{"compound": "WPd2", "space_group": "Immm", "method": "TM", "density of states within about 0.2 eV of the Fermi energy [states/eV per atom]": 0.564, "average vF [10⁵ m/s]": 4.930}
{"compound": "orthorhombic YScPdZn", "space_group": "Amm2", "method": "r2SCAN+SOC", "density of states within about 0.2 eV of the Fermi energy [states/eV per atom]": 0.825, "average vF [10⁵ m/s]": 3.176}
{"compound": "tetragonal PdNiGe", "space_group": "P4/nmm", "method": "rev-vdW-DF2", "density of states within about 0.2 eV of the Fermi energy [states/eV per atom]": 0.180}
{"compound": "orthorhombic HgBiOTe", "space_group": "Cmme", "system": "under 1.5 GPa pressure", "method": "mTASK", "density of states within about 0.2 eV of the Fermi energy [states/eV per atom]": 0.568}
{"compound": "Ti3N", "space_group": "R-3c", "method": "BLYP", "density of states within about 0.2 eV of the Fermi energy [states/eV per atom]": 0.907}
{"compound": "monoclinic Ta4CN", "space_group": "C2/m", "method": "HSE06 hybrid DFT", "density of states within about 0.2 eV of the Fermi energy [states/eV per atom]": 0.326}
{"compound": "monoclinic As2Te2Se", "space_group": "P2_1/m", "method": "DFT-LDA", "remark": "doubtful", "density of states within about 0.2 eV of the Fermi energy [states/eV per atom]": 0.314}
{"compound": "ScSe", "space_group": "F-43m", "method": "DFT (PBEsol)", "density of states within about 0.2 eV of the Fermi energy [states/eV per atom]": 0.662, "average vF [10⁵ m/s]": 4.165, "unscreened plasma energy averaged over polarisation directions [eV]": 3.450, "directionally averaged resistivity–mean free path product [10⁻¹⁶ Ω m²]": 17.89, "energy relative to the P63/mmc phase [meV atom⁻¹]": 445.6}
{"compound": "orthorhombic Y2RuNiZn", "space_group": "Imm2", "method": "DFT (PBEsol)", "density of states within about 0.2 eV of the Fermi energy [states/eV per atom]": 0.666, "Hill shear modulus [GPa]": 37.46, "isotropic Young's modulus in the Voigt–Reuss–Hill (VRH) scheme [GPa]": 100.6, "VRH Poisson's ratio": 0.342, "longitudinal sound velocity vl (polycrystalline) [km s⁻¹]": 4.654, "polycrystalline transverse sound velocity [km s⁻¹]": 2.279}
{"compound": "orthorhombic HfRuN2", "space_group": "Pmma", "method": "mBEEF", "density of states within about 0.2 eV of the Fermi energy [states/eV per atom]": 0.387}
{"compound": "trigonal Hf4Si2CN", "space_group": "P-3m1", "method": "r2SCAN+SOC", "density of states within about 0.2 eV of the Fermi energy [states/eV per atom]": 0.333}
{"compound": "orthorhombic Mo2RhAg", "space_group": "Pmmm", "method": "DFT (PBEsol)", "density of states within about 0.2 eV of the Fermi energy [states/eV per atom]": 0.779, "average vF [10⁵ m/s]": 3.960, "Hill shear modulus [GPa]": 110.7, "isotropic Young's modulus in the Voigt–Reuss–Hill (VRH) scheme [GPa]": 287.4, "VRH Poisson's ratio": 0.297, "longitudinal sound velocity vl (polycrystalline) [km s⁻¹]": 5.862}
{"compound": "tetragonal Sc4Co", "space_group": "I4/m", "system": "(100)-plane biaxial strain: -0.5%", "method": "DFT (PBEsol)", "density of states within about 0.2 eV of the Fermi energy [states/eV per atom]": 1.210, "strain-induced change in total energy [meV atom⁻¹]": 0.236, "mean in-plane stress (negative in compression) [GPa]": -0.380}
{"compound": "L12 ZrRh3", "space_group": "Pm-3m", "method": "HSE06 hybrid DFT", "density of states within about 0.2 eV of the Fermi energy [states/eV per atom]": 0.561, "average vF [10⁵ m/s]": 6.218}
{"compound": "tetragonal BeAg2SnTe4", "space_group": "I-42m", "system": "+2.25% shear deformation between [100] and [001]", "method": "DFT (PBEsol)", "density of states within about 0.2 eV of the Fermi energy [states/eV per atom]": 0.200, "strain-induced change in total energy [meV atom⁻¹]": 1.058, "shear component of the stress tensor [GPa]": 0.510}
{"compound": "MnIr", "space_group": "Pmma", "method": "DFT (PBEsol)", "remark": "not the ground state; doubtful", "density of states within about 0.2 eV of the Fermi energy [states/eV per atom]": 0.843, "average vF [10⁵ m/s]": 3.927}
{"compound": "CoAu", "space_group": "P4/nmm", "method": "DFT-LDA", "density of states within about 0.2 eV of the Fermi energy [states/eV per atom]": 0.828, "average vF [10⁵ m/s]": 3.283, "spin polarization ratio near the Fermi energy [%]": -58.52, "largest atomic spin magnetic moment [μ_B]": 1.629}
{"compound": "tetragonal Mg2AuCu", "space_group": "P4/mmm", "method": "optB88-vdW", "density of states within about 0.2 eV of the Fermi energy [states/eV per atom]": 0.290, "average vF [10⁵ m/s]": 11.34}
{"compound": "tetragonal Zr2Si2TeSe", "space_group": "P4mm", "method": "DFT (PBEsol)", "density of states within about 0.2 eV of the Fermi energy [states/eV per atom]": 0.092, "Hill shear modulus [GPa]": 65.42, "isotropic Young's modulus in the Voigt–Reuss–Hill (VRH) scheme [GPa]": 156.7, "single-crystal elastic constant C11 [GPa]": 219.3, "single-crystal elastic constant C12 [GPa]": 56.23, "single-crystal elastic constant C13 [GPa]": 58.42}
{"compound": "rhombohedral LaBr2", "space_group": "R3m", "system": "(0001)-plane biaxial strain: +1.2%", "method": "rVV10", "remark": "doubtful: the average over energy may be far from the value at the Fermi level itself, and can even change the other way", "density of states within about 0.2 eV of the Fermi energy [states/eV per atom]": 1.541}
{"compound": "rhombohedral Zr2VAl3", "space_group": "R-3m", "method": "r2SCAN+SOC", "density of states within about 0.2 eV of the Fermi energy [states/eV per atom]": 0.744, "largest atomic spin magnetic moment [μ_B]": 1.286, "maximum on-site orbital magnetic moment (absolute value) [μ_B]": 0.038}
{"compound": "tetragonal Ru2Al3", "space_group": "I4/mmm", "system": "(110)-plane biaxial strain: -3%", "method": "r2SCAN meta-GGA", "density of states within about 0.2 eV of the Fermi energy [states/eV per atom]": 0.228, "strain-induced change in total energy [meV atom⁻¹]": 33.83, "mean in-plane stress (negative in compression) [GPa]": -14.37}
{"compound": "orthorhombic CoMo3", "space_group": "Immm", "system": "uniaxial [001] strain of +0.5%", "method": "HSE06 hybrid DFT", "density of states within about 0.2 eV of the Fermi energy [states/eV per atom]": 0.525, "spin polarization ratio near the Fermi energy [%]": 1.32, "largest atomic spin magnetic moment [μ_B]": 2.128}
{"compound": "cubic HfCu4Au", "space_group": "F-43m", "system": "at the lattice parameters of HfNi4Au", "method": "HSE06 hybrid DFT", "density of states within about 0.2 eV of the Fermi energy [states/eV per atom]": 0.386}